Simulation summary

According to DFT-PBEsol, V3IrGeSi3 (R3, rhombohedral) has a minimum optical phonon frequency ω_min at the Γ point (imaginary modes negative) of 123.7 cm⁻¹. At the DFT (r2SCAN) level, Ti2BC (Amm2, orthorhombic) shows a mean atomic volume of 10 Å³ per atom. According to DFT-PBEsol, Rb2AsAgCl6 (Fm-3m, cubic) (using the Rb2ScAgCl6 cell parameters) (remark: without LO-TO splitting) has a maximum zone-center phonon frequency (no LO-TO splitting) of 275 cm⁻¹. At the optB86b-vdW level, ordered SrS0.5Se0.5 (P4/mmm, tetragonal) shows a mean atomic volume of 29 Å³ per atom. At the DFT-PBEsol level, Mg3P2 (magnesium phosphide) (P-3m1, trigonal) (remark: without LO-TO splitting) shows a maximum zone-center phonon frequency (no LO-TO splitting) of 339 cm⁻¹. According to rMGGAC, GaB4As3Sb2 (R3m, rhombohedral) has an electronic density of states near the Fermi level (within about 0.2 eV) of 0.148 states/eV per atom. According to SevenNet-0 (machine-learned potential), BaRuAs2 (R-3m, rhombohedral) (remark: doubtful: it relaxed to a cell whose proportions differ from the given one's by over 8%) has a mean atomic volume of 23 Å³ per atom. According to MS-PBEl, RbCdTlCl6 (P312, trigonal) (remark: doubtful) has a mh* (harmonic average over directions) of 4.397 m_0. According to DFT (LDA), SrPdF6 (Fm-3m, cubic) has a calculated band gap of 2.1 eV. At the PBEsol+DMFT level, Zr2Nb (Cmcm, orthorhombic) shows a calculated band gap of 0.0 eV. According to SevenNet-0 (machine-learned potential), NbWPt2 (Pmmm, orthorhombic) has a polycrystalline shear modulus in the Voigt-Reuss-Hill approximation of 41.80 GPa, a polycrystalline Young's modulus (Hill) of 118.9 GPa, a polycrystalline Poisson's ratio ν (Hill average) of 0.422, a vL (polycrystal) of 4.217 km/s, a transverse sound velocity vt of the polycrystalline aggregate of 1.550 km/s and an elastic-constant Debye temperature TD of 208.3 K. At the DFT (r2SCAN) level, SrGeP2O8 (C2/m, monoclinic) (-1% axial strain in the [010] direction) shows a lattice parameter a of 7.886 Å, a unit-cell edge length b of 5.040 Å, a length of lattice vector c of 7.372 Å, a density of 3.981 g/cc, a ⟨dNN⟩ of 1.645 Å and a shortest Ge nearest-neighbour distance of 1.829 Å.